1. Sc$_{3}$Ge$_{7}$ (Cmmm, #65): r2SCAN elongation of the Wulff shape 1.05, flatness of the crystal's equilibrium form 1.01, surface area fraction of the dominant form on the equilibrium crystal shape 23 %, weighted surface energy γ̄ (Wulff shape) 0.856 J/m^2, ΔE$_{f}$ (5 nm particle) -0.330 eV per atom, ECS sphericity 0.94
2. RhCu$_{7}$ (Fm$\bar{3}$m, #225): r2SCAN elongation of the Wulff shape 1, flatness of the crystal's equilibrium form 1, weighted surface energy γ̄ (Wulff shape) 1.72 J/m^2, ΔE$_{f}$ (5 nm particle) 0.165 eV per atom, ECS sphericity 0.94, proportion of the equilibrium crystal habit covered by {100} faces 22 %
3. Y$_{5}$W$_{2}$O$_{12}$ (C2/m, #12): r²SCAN+rVV10 elongation of the Wulff shape 1.13, flatness of the crystal's equilibrium form 1.22, surface area fraction of the dominant form on the equilibrium crystal shape 47 %, weighted surface energy γ̄ (Wulff shape) 1.451 J/m^2, ΔE$_{f}$ (5 nm particle) -3.264 eV per atom, ECS sphericity 0.90
4. CaRh$_{2}$O$_{4}$ (Pnma, #62): r2SCAN elongation of the Wulff shape 1.07, flatness of the crystal's equilibrium form 1.05, surface area fraction of the dominant form on the equilibrium crystal shape 20 %, weighted surface energy γ̄ (Wulff shape) 1.79 J/m^2, ΔE$_{f}$ (5 nm particle) -1.509 eV per atom, ECS sphericity 0.951
5. beta-copper(II) pyrovanadate (C2/c, #15): r2SCAN elongation of the Wulff shape 1.1, flatness of the crystal's equilibrium form 1.179, surface area fraction of the dominant form on the equilibrium crystal shape 29 %, weighted surface energy γ̄ (Wulff shape) 0.58 J/m^2, ΔE$_{f}$ (5 nm particle) -1.825 eV per atom, ECS sphericity 0.92
6. RuTaO$_{4}$ (I4$_{1}$md, #109): r2SCAN elongation of the Wulff shape 1.27, flatness of the crystal's equilibrium form 1, surface area fraction of the dominant form on the equilibrium crystal shape 52 %, weighted surface energy γ̄ (Wulff shape) 1.39 J/m^2, ΔE$_{f}$ (5 nm particle) -2.088 eV per atom, ECS sphericity 0.90
7. PtCu$_{2}$ (I4$_{1}$/amd, #141): r²SCAN+rVV10 elongation of the Wulff shape 1, flatness of the crystal's equilibrium form 1.007, weighted surface energy γ̄ (Wulff shape) 2.11 J/m^2, ΔE$_{f}$ (5 nm particle) 0.059 eV per atom, ECS sphericity 0.94
8. Tb$_{5}$BS$_{4}$ (I4/m, #87): r²SCAN+rVV10 elongation of the Wulff shape 1, flatness of the crystal's equilibrium form 1.01, surface area fraction of the dominant form on the equilibrium crystal shape 44 %, weighted surface energy γ̄ (Wulff shape) 1.03 J/m^2, ΔE$_{f}$ (5 nm particle) -1.844 eV per atom, ECS sphericity 0.85
9. Mg5CdS6 (C2/m): r2SCAN elongation of the Wulff shape 1, flatness of the crystal's equilibrium form 1, surface area fraction of the dominant form on the equilibrium crystal shape 67 %, weighted surface energy γ̄ (Wulff shape) 0.466 J/m^2, ΔE$_{f}$ (5 nm particle) -1.428 eV per atom, ECS sphericity 0.81
10. β-bismuth tetratitanate: r²SCAN+rVV10 elongation of the Wulff shape 1.17, flatness of the crystal's equilibrium form 1.18, surface area fraction of the dominant form on the equilibrium crystal shape 40 %, weighted surface energy γ̄ (Wulff shape) 0.98 J/m^2, ΔE$_{f}$ (5 nm particle) -2.710 eV per atom, ECS sphericity 0.89
11. B20 cobalt monosilicide: r²SCAN+rVV10 elongation of the Wulff shape 1, flatness of the crystal's equilibrium form 1, weighted surface energy γ̄ (Wulff shape) 2.502 J/m^2, ΔE$_{f}$ (5 nm particle) -0.299 eV per atom, ECS sphericity 0.96
12. In3SbSe2 (I4/mmm): r²SCAN+rVV10 elongation of the Wulff shape 1.09, flatness of the crystal's equilibrium form 1, surface area fraction of the dominant form on the equilibrium crystal shape 41 %, weighted surface energy γ̄ (Wulff shape) 0.48 J/m^2, ΔE$_{f}$ (5 nm particle) -0.341 eV per atom, ECS sphericity 0.94
13. Sr$_{4}$Mn$_{3}$O$_{10}$ (Cmce, #64): r²SCAN+U elongation of the Wulff shape 1.02, flatness of the crystal's equilibrium form 1.051, surface area fraction of the dominant form on the equilibrium crystal shape 31 %, weighted surface energy γ̄ (Wulff shape) 1.00 J/m^2, ΔE$_{f}$ (5 nm particle) -2.524 eV per atom, ECS sphericity 0.91
14. Li3As (P63/mmc): r2SCAN elongation of the Wulff shape 1.03, flatness of the crystal's equilibrium form 1, surface area fraction of the dominant form on the equilibrium crystal shape 64 %, weighted surface energy γ̄ (Wulff shape) 0.505 J/m^2, ΔE$_{f}$ (5 nm particle) -0.752 eV per atom, ECS sphericity 0.85
15. CuNiO$_{2}$ (C2/m, #12): r²SCAN+U elongation of the Wulff shape 1.042, flatness of the crystal's equilibrium form 1.53, surface area fraction of the dominant form on the equilibrium crystal shape 44 %, weighted surface energy γ̄ (Wulff shape) 1.06 J/m^2, ΔE$_{f}$ (5 nm particle) -0.914 eV per atom, ECS sphericity 0.81
16. SrSi2O5 (P-1): r²SCAN+rVV10 (remark: with most of the surface rearranged) elongation of the Wulff shape 1.13, flatness of the crystal's equilibrium form 1.03, surface area fraction of the dominant form on the equilibrium crystal shape 22 %, weighted surface energy γ̄ (Wulff shape) 1.12 J/m^2, ΔE$_{f}$ (5 nm particle) -3.054 eV per atom, ECS sphericity 0.915